First-principles data

When a substitutional Si impurity at the B site in cubic boron monoarsenide [F-43m] (q = +1, defect density 1×10²⁰ cm⁻³, without phonon-carrier scattering) is calculated with r2SCAN + T-matrix and Boltzmann transport (remark: this method missed its lab check on dopants that give free carriers), the kL (T = 300 K, boundary scattering length 20 nm) is 21.2 W/(m K), the kL (T = 300 K, boundary scattering length 100 nm) is 69.4 W/(m K) and the kL (T = 300 K, boundary scattering length 1000 nm) is 185 W/(m K).
When t-phase Hf0.5Zr0.5O2 (P42/nmc) with 6.25% Y (cation-site basis) and 1.56% compensating O vacancies (O-site basis) (epitaxial constraint: polar phase (111), biaxial strain 0%, orientation of lowest energy for this phase, 1 SQS, Hf15Zr15Y2O63) is calculated with GGA-PBEsol (remark: the same calculation in r2SCAN+rVV10 missed its lab check), the tr(ε^S)/3 (static, relative) is 45.0, the out-of-plane static permittivity at fixed strain, fourfold axis about 55° from the film normal is 43.1, the smallest principal component of the clamped static dielectric tensor is 21.8, the intermediate principal value of the clamped static dielectric tensor is 55.7 and the ε_max^S (static, largest principal value) is 57.6.
When a surface Ru atom (bonded to O and 9 Ru, and to N of the adsorbate; 1.1 Å below the adsorbate-free surface's top heavy atom; one of 2 alike) beside intact adsorbed benzotriazole on Ru(0001)-(2×2) with 0.25 ML of O in hcp sites (adsorbed at an areal density of 0.99/nm²) is calculated with r2SCAN+rVV10, the Ru-O bond distance is 2.03 Å, the Ru-Ru bond length (min) is 2.59 Å, the longest Ru–Ru bond length is 2.87 Å and the Ru–N bond length to the adsorbate is 2.18 Å.
When the reaction N-H* + Ru(cymene)(chd) → N-Ru(cymene)(chd·H)* (Ru(cymene)(chd) = (1,3-cyclohexadiene)(p-cymene)ruthenium) at a full inhibitor layer of acetic acid (bound by AcOH + NH2* → C2H3O2* + NH3; 4.3 per nm²), less one molecule per cell, on amorphous Si3N4 with surface densities of 4.3 NH2 and 4.3 NH per nm² (slab cell with a surface area of 1.16 nm²) is calculated with r2SCAN+rVV10 (remark: not checked against measurements; a spectator ligand has slipped on or left its metal; its edge-sharing tetrahedra may be unusually reactive; one patch of a glass that a learned potential made; the slab has a lower form), the energy of the adsorbed products relative to the separated reactants is 0.21 eV.
We ran r2SCAN+rVV10 on aniline adsorbed on α-quartz SiO2(0001) with 9.7 geminal silanols per nm² (coverage 0.70 per nm², intact) (remark: this method missed its lab check) and found that its adsorbate binding energy Eb (more negative = stronger binding) is -0.67 eV.
When GaN, layered hexagonal, buckling suppressed by constraint, B dopant on 8.33% of cation sites (zero pressure, one Ga44B4N48 SQS) is calculated with r2SCAN+rVV10 (remark: not checked against measurements), the energy relative to the wurtzite phase is 437.3 meV per formula unit.
When cleavage of free TiHF⁺ into TiH and F with the charge retained on the F fragment is calculated with ωB97M-V//ωB97X-D3(BJ) (remark: not checked against measurements), the dissociation energy at 0 K is 16.15 eV.
We ran r2SCAN+rVV10 on a surface O atom (bonded to 2 Ga, and to Zn of the adsorbate; 0.3 Å below the adsorbate-free surface's top heavy atom) beside intact adsorbed ZnMe2 on bare a-InGaZnO4 (adsorbed at an areal density of 0.86/nm²) (remark: one small patch, and a learned potential made the glass; at best metastable, as a reacted form is lower) and found that its minimum O–Ga bond length is 1.87 Å, its largest bond length d(O–Ga) is 1.88 Å and its O–Zn bond length to the adsorbate is 2.08 Å.
When H2* → 2 H* on O-precovered Mo(110) (10.7 O/nm²) (lateral cell area: 1.12 nm²) is calculated with optB88-vdW//rev-vdW-DF2 (remark: the same calculation in rev-vdW-DF2 missed its lab check on clean surfaces' barriers; the layer has a lower arrangement that the search missed), the forward barrier Ea,fwd, referenced to the adsorbed reactant is 0.19 eV, the transition-state energy relative to the gas-phase reactant is 0.00 eV and the coverage-induced shift of the transition-state energy from its clean-surface value, both relative to the gas phase is 0.27 eV.
We ran r2SCAN+rVV10 on NO precursor or reactant on an unpassivated β-Ga2O3(010) surface (not dissociated, surface concentration 0.73E14 cm-2) (remark: the surface is metastable, as it has a lower form; a bond of the surface opens) and found that its net QTAIM charge of the adsorbate is -0.66 e, its VL shift upon adsorption is 0.08 eV and its absolute net spin population of the adsorbate from Hirshfeld analysis is 0.63 Bohr magnetons.
When an O atom (bonded to 1 In and 2 Ga; 2.45 Å from the defect) at an O vacancy holding two H (charge +2; as one H on metal and a hydroxyl; the missing O was bonded to 2 In and 1 Ga; nearest metals Ga at 1.9 Å, In at 2.1 Å, In at 2.2 Å, Ga at 3.2 Å and Ga at 3.2 Å) in amorphous indium gallium zinc oxide with an atomic ratio of In:Ga:Zn = 1:3:2 is calculated with r²SCAN (remark: such values missed their lab check; a learned potential made the glass), the ¹⁷O NMR quadrupolar coupling parameter C_Q is 5.76 MHz and the asymmetry parameter η of the electric field gradient tensor is 0.30.
We ran r2SCAN+rVV10 on a surface O atom (bonded to 3 Hf; 2.8 Å below the surface's top heavy atom; one of 9 alike) of chlorinated monoclinic HfO2(-111), with 2.3 terminal Cl and 6.9 bridging Cl per nm² and found that its minimum O–Hf bond length is 2.06 Å and its largest bond length d(O–Hf) is 2.13 Å.
When the reaction SiH2(g) + H* → SiH3* (insertion in a surface bond) at a surface C atom on H-covered 4H-SiC(000-1) (0.98 nm² cell) is calculated with ωB97M-V//r2SCAN+rVV10 with a CCSD(T) cluster correction (remark: not checked against measurements; a structure isn't fully relaxed), the transition state energy with respect to the isolated reactants is 0.26 eV.
When the gas-phase dissociation Se(NH2)(OiPr)⁺ → Se(OiPr) + NH2⁺ is calculated with ωB97M-V//ωB97X-D3(BJ) (remark: not checked against measurements; the ion is at best metastable), the dissociation energy at 0 K is 5.72 eV.
When the reaction O(surface) + 1/2 S2(g) → S(surface) + 1/2 O2(g) on initially bare bixbyite In2O3(111), after replacing 3.4 O per nm² by S (A = 1.78 nm² per surface cell) is calculated with r2SCAN+rVV10 (remark: not checked against measurements), the integral reaction energy at this coverage, averaged from zero coverage is 0.47 eV.
We ran rev-vdW-DF2 on CH3C(CH2)NC(CH2)N on Ni/Si-terminated NiSi(111) (remark: this method missed its lab check) and found that its formation energy taking CH4(g), NH3(g) and H2(g) as reference states is 4.19 eV.
We ran r2SCAN-D4/SMD//B3LYP-D4 with 12 explicit outer waters on the reaction [MoO3(OH)]⁻(aq) ⇌ [MoO4]²⁻(aq) + H⁺(aq) (remark: the same calculation in ωB97M-V/SMD missed its lab check; the method's mean absolute error on like measurements is 2.6 log units) and found that its pK_a at 25 °C is 3.5.
We ran r2SCAN+rVV10//rev-vdW-DF2 on the reaction CCHO* + O* → CCO* + OH* on Ir(211) (remark: the same calculation in rev-vdW-DF2 missed its lab check) and found that its activation barrier from reactants adsorbed at infinite separation is 1.83 eV.
When the attack by water, facilitated by aqueous H2PO4⁻, that cleaves the Si–N linkage of a SiF3-N(SiH3)2 cluster representing silicon nitride (3 additional explicit water molecules, 1 M etchant, associative mechanism) is calculated with r2SCAN-D4/SMD//B3LYP-D4 (remark: this method missed its lab check), the free energy of the pre-reaction complex with respect to the isolated reactants at 25 °C is 28.0 kJ/mol, the activation free energy ΔG‡ from the isolated reactants to TS1 at 25 °C (H transfer with formation of the Si-O bond) is 33.9 kJ/mol, the free energy of intermediate 1 (adduct) at 25 °C with respect to the separated reactants is -20.2 kJ/mol, the G(TS2) − ΣG(isolated reactants) for the Si–O bond-forming step at 25 °C is 7.0 kJ/mol, the relative Gibbs energy of the adduct INT2 (25 °C, separated reactants as zero) is -7.9 kJ/mol and the free energy of the third transition state (Si-O bond breaking with hydrogen transfer) with respect to the isolated reactants at 25 °C is 18.5 kJ/mol.
We ran HSE06-D3(BJ)//r2SCAN+rVV10 on Mo(C6H6)2 adsorbed on a full inhibitor layer of bis(dimethylamino)dimethylsilane (bound by SiMe2(NMe2)2 + H* → SiC4H12N* + C2H7N; 1.8 per nm²) on OH-terminated amorphous Al2O3 (7.2 OH nm⁻²) (slab cell with a surface area of 1.11 nm²) (remark: not checked against measurements; a structure isn't fully relaxed; one patch of a glass that a learned potential made; the slab has a lower form) and found that its molecular adsorption energy, E(surface + molecule) − E(surface) − E(molecule) is -0.66 eV.
When the etch step (*Si)SiBr3 + HCl(g) → *SiH + SiBr3Cl(g) (HCl breaking the last Si-Si back bond) on Si(111):H (1 H per top Si) (1.15 nm² slab model) is calculated with RPBE//r2SCAN+rVV10 (remark: r2SCAN+rVV10 missed its lab check on barriers), the E(TS) − E(adsorbed reactants) is 2.28 eV, the barrier height relative to the separated reactants is 2.32 eV, the activation energy of the reverse reaction starting from the adsorbed products is 3.24 eV and the ΔE_overall (maximum of later-state minus earlier-state energy, incl. desorption) is 2.32 eV.
When one Kr atom in organosilicate glass (SiCOH) with CH2 as a quarter of its bridges (modelled as Si32C16O48H32) (at one cell's bottleneck, in a ring of 12 Si, 3 C and 9 O atoms, centred 1.58 Å from the nearest atom of the undisturbed glass, closest contact Kr to H 2.45 Å) is calculated with r2SCAN on r2SCAN+rVV10 geometries (remark: not checked against measurements; the glass is a bond-switching model), the activation energy of permeability (peak of the lowest-barrier path across the glass, gas-phase reference) is 0.75 eV and the migration barrier from the lowest-energy site to the highest saddle point on the most favorable path through the glass is 0.85 eV.
When hcp-Hf symmetric tilt GB, GB plane (10-15), tilt axis [1-210] is calculated with RPBE (remark: not checked against measurements; may depend on the cell's size), the work of separation into two free surfaces is 2.61 J m⁻².
When Mo at the Σ5 (210)[001] symmetric tilt grain boundary in bcc W (one solute atom per 0.90 nm²) is calculated with r²SCAN (remark: only its sign was checked against measurements), the Rice-Wang change in work of separation per solute atom, solute at its most stable site on either fracture surface (negative if embrittling) is -0.33 eV and the change in the Griffith work of interfacial separation due to the solute (most stable site on either fracture surface) is -0.06 J m⁻².